Calculations on the reaction MoHCp2* → MoH(Cp)* + (Cp)* on Mo(321) with r2SCAN+rVV10//rev-vdW-DF2 (remark: the same calculation in rev-vdW-DF2 missed its lab check) yield a barrier height from the adsorbed reactant to the transition state of 0.22 eV.
Calculations on dissociation of adsorbed SiH3 into SiH2* and H* on Si-terminated NbSi2(10-12) with RPBE//rev-vdW-DF2 yield a barrier height from the adsorbed reactant to the transition state of 0.17 eV.
Calculations on the formation of HCN* and an adsorbed hydrogen atom from CHNH* on silicon-terminated C49-type TiSi2(021) (Miller indices for a < c < b) with r2SCAN+rVV10//rev-vdW-DF2 (remark: the same calculation in rev-vdW-DF2 missed its lab check) yield a barrier height from the adsorbed reactant to the transition state of 0.92 eV.
With r2SCAN+rVV10//rev-vdW-DF2, we obtain for CCHO(ads) → CCO(ads) + H(ads) on the Ir(211) surface (remark: the same calculation in rev-vdW-DF2 missed its lab check) a barrier height from the adsorbed reactant to the transition state of 0.78 eV.
With optB88-vdW//rev-vdW-DF2, we obtain for the surface reaction cyclo[CH2CH2CH2CHCH](ads) → cyclo[CH2CH2CHCHCH](ads) + H(ads) on tetragonal MoSi2(112) (Si termination) (remark: the same calculation in rev-vdW-DF2 missed its lab check) a barrier height from the adsorbed reactant to the transition state of 0.87 eV and an E_TS relative to the gas-phase reactant of -0.52 eV.
With r2SCAN+rVV10//rev-vdW-DF2, we obtain for the reaction Al(C2H5)F2* → AlF2* + C2H5* on Al/Rh-terminated RhAl(110) (remark: the same calculation in rev-vdW-DF2 missed its lab check) a barrier height from the adsorbed reactant to the transition state of 0.62 eV and an E_TS relative to the gas-phase reactant of -1.58 eV.
Calculations on the reaction Ru(dmpd)* → Ru(CH3C(CH)CHC(CH2)CH3)* + H* on Ru(0001) (dmpd: 2,4-dimethylpentadienyl) with RPBE//rev-vdW-DF2 yield a barrier height from the adsorbed reactant to the transition state of 0.68 eV.
Calculations on Ti(NH2)Cl2* dissociation into TiCl2* and NH2* on the N/Ti-terminated TiN(100) surface with r2SCAN+rVV10//rev-vdW-DF2 (remark: the same calculation in rev-vdW-DF2 missed its lab check) yield a barrier height from the adsorbed reactant to the transition state of 1.24 eV.
With r2SCAN+rVV10//rev-vdW-DF2, we obtain for COH* → OH* + C* on the Mo/N-terminated β-Mo2N(001) surface (remark: the same calculation in rev-vdW-DF2 missed its lab check) a barrier height from the adsorbed reactant to the transition state of 0.07 eV.
With RPBE//rev-vdW-DF2, we obtain for CH2CHCHCO(ads) → CHCHCHCO(ads) + H(ads) on the Rh(111) surface a barrier height from the adsorbed reactant to the transition state of 0.71 eV and an E_TS relative to the gas-phase reactant of -0.73 eV.
Calculations on CH3NHCH2(ads) → CH3NHCH(ads) + H(ads) on the Ni(111) surface with rev-vdW-DF2 (remark: this method missed its lab check) yield a barrier height from the adsorbed reactant to the transition state of 0.55 eV.
Calculations on the reaction (Cp)* → cyclo[CCHCHCHCH]* + H* on Ni/Si-terminated NiSi(111) precovered with 13.0 Si per nm² (1.16 nm² cell) with r2SCAN+rVV10//rev-vdW-DF2 (remark: the same calculation in rev-vdW-DF2 missed its lab check on clean surfaces' barriers) yield a barrier height from the adsorbed reactant to the transition state of 1.61 eV, a reverse barrier referenced to the products adsorbed separately of 1.60 eV and a change in transition-state energy from the clean surface, with both energies relative to the gas of 1.07 eV.
With RPBE//rev-vdW-DF2, we obtain for the reaction Al(CH3)3* → Al(CH3)2* + CH3* on Al/Ni-terminated NiAl(110) precovered with 5.3 CH3 per nm² (0.94 nm² cell) (remark: the saddle has no imaginary mode on a rigid slab; the reactant is unbound in this method, so this means little) a barrier height from the adsorbed reactant to the transition state of 0.15 eV.
Calculations on the reaction Al(N(CH3)2)2Br* → Al(N(CH3)2)Br* + N(CH3)2* on Al/Sc-terminated Al3Sc(111) with r2SCAN+rVV10//rev-vdW-DF2 (remark: the same calculation in rev-vdW-DF2 missed its lab check) yield a barrier height from the adsorbed reactant to the transition state of 0.68 eV and an E_TS relative to the gas-phase reactant of -1.57 eV.
Calculations on dissociation of adsorbed AlH(CH3) into Al(CH3)* and H* on Al-terminated RuAl(100) with r2SCAN+rVV10//rev-vdW-DF2 (remark: the same calculation in rev-vdW-DF2 missed its lab check) yield a barrier height from the adsorbed reactant to the transition state of 1.24 eV.
Calculations on the reaction Ta(N(CH3)2)(NH2)* → Ta(N(CH3)2)* + NH2* on N-terminated ε-TaN(10-11) with RPBE//rev-vdW-DF2 yield a barrier height from the adsorbed reactant to the transition state of 0.79 eV.
Calculations on the fragmentation of adsorbed Ti(CH3)I3 into TiI3 and CH3 adspecies on Al-terminated Al3Ti(110) with rev-vdW-DF2 (remark: this method missed its lab check) yield a barrier height from the adsorbed reactant to the transition state of 0.39 eV.
With RPBE//rev-vdW-DF2, we obtain for the surface reaction COH_ads → OH_ads + C_ads at the Al-terminated (110) surface of Al3Ta a barrier height from the adsorbed reactant to the transition state of 0.52 eV.
Calculations on NHN(ads) → NH(ads) + N(ads) on the W(110) surface with RPBE//rev-vdW-DF2 yield a barrier height from the adsorbed reactant to the transition state of 0.18 eV.
With r2SCAN+rVV10//rev-vdW-DF2, we obtain for the reaction Co(tmeda)Cl2* → CoCl2* + tmeda* on Co(0001) (tmeda: tetramethylethylenediamine) (remark: the same calculation in rev-vdW-DF2 missed its lab check; a bond is so stretched that an adsorbate may be little more than its pieces; a lower path, on which other bonds change too, may exist; the barrier may be far too high, as the path may not begin at the reactant's lowest pose; it probably has a faster way to split; only an estimate, as no saddle converged) a barrier height from the adsorbed reactant to the transition state of 1.97 eV.
With RPBE//rev-vdW-DF2, we obtain for the reaction iPr-amd* → CH3CH(CH3)NC(CH3)NC(CH3)CH3* + H* on Cu(111) (iPr-amd: N,N'-diisopropylacetamidinate) a barrier height from the adsorbed reactant to the transition state of 1.20 eV.
With rev-vdW-DF2, we obtain for the surface reaction SiH3CH2CHCH2* → SiH2CH2CHCH2* + H* on the Si-terminated IrSi(011) surface (axes b < a < c) (remark: this method missed its lab check; a pose with a barely broken bond is lower; it probably has a faster way to split) a barrier height from the adsorbed reactant to the transition state of 0.26 eV.
Calculations on the reaction COH* → CO* + H* on Co/Si-terminated CoSi(100) with rev-vdW-DF2 (remark: this method missed its lab check; the saddle has no imaginary mode on a rigid slab; the saddle is mainly another motion than the bond's breaking) yield a barrier height from the adsorbed reactant to the transition state of 0.21 eV.